Computed values

crystal & symmetry & case & method & remark & result & expt. \\
\hline
Ca3BPO3 & P63/mmc & neutral interstitial P (P(i)), 48-atom cell, from the pure elements & SOGGA & doubtful: it includes the strain energy of another functional's geometry & E_form 1.28 eV & - \\
Al3B2P4As & Cm & - & r²SCAN & - & atomic volume 17.1 Å3/atom & - \\
nickel zinc silicide Ni8ZnSi2 & Immm & - & r2SCAN+rVV10 & - & atomic volume 10.9 Å3/atom & - \\
delafossite copper(I) gallium oxide & - & Mo on the Ga site (MoGa), 14.3% Mo & GGA-PBEsol & doubtful: two programs disagree under PBEsol & largest on-site spin moment 1.560 μ_B & - \\
SbAs3Ag4Se8 & R-3m & - & r²SCAN & - & atomic volume 22.1 Å3/atom & - \\
Ba2FeTaO6 & P4/mmm & neutral O interstitial, 30-atom cell & r²SCAN & not the ground state & largest displacement of a host atom 0.701 Å & - \\
magnesium mercury selenide Mg2HgSe3 & Cc & - & MACE-MPA-0+D3(BJ) (machine-learned potential) & - & modulus of rigidity (Hill average) 15.11 GPa; E_VRH 41.05 GPa; maximum phonon frequency at Γ (simulation cell) 283.3 cm⁻¹; ν (Hill average) 0.359; longitudinal sound speed in the polycrystalline material 3.726 km/s; transverse elastic wave velocity in the polycrystal 1.749 km/s & - \\
MgY2Rh & P4/mmm & neutral He interstitial, 32-atom cell & r²SCAN & - & near-Fermi-level density of states (DOS, window half-width ≈ 0.4 eV) 0.680 states/eV per atom & - \\
hafnium zirconium nitride Hf5ZrN5 & C2/m & neutral O at an interstitial site (O(i)), 44-atom cell & GGA-PBEsol & - & near-Fermi-level density of states (DOS, window half-width ≈ 0.4 eV) 0.341 states/eV per atom & - \\
gold antimonide Au3Sb2 & P21/c & neutral interstitial Sb (Sb(i)), 30-atom cell, Sb-rich & HSE & doubtful: it includes the strain energy of another functional's geometry & E_form 1.38 eV & - \\
BaAu2P4 & Fddd & (100) surface, 4.9 Å film & r²SCAN & - & electron affinity (EA) 3.41 eV & - \\
InBr2 (indium(II) bromide) & Pnna & (001)-oriented surface, 10.3 Å film & r2SCAN+SOC & - & ionization energy 6.83 eV & - \\
NiAu2 intermetallic & C2/m & (001)-oriented surface, 13.4 Å film & r²SCAN & doubtful & work function Φ 4.89 eV & - \\
YVO4 & I41/amd & - & WC & - & CBM effective mass 1.11 m₀ & - \\
pseudobrookite TiSc2O5 & - & (001)-oriented surface, 20.0 Å film & r²SCAN & - & electron affinity (EA) 4.04 eV & - \\
CuSbS2 (copper antimony disulphide) & C2/c & (001)-oriented surface, 5.3 Å film & MS-B86bl & - & ionization energy 4.53 eV & CuSbS2 (phase not stated): ionisation energy 4.98 eV (surface cleaned in vacuo, thermally treated, XPS) \\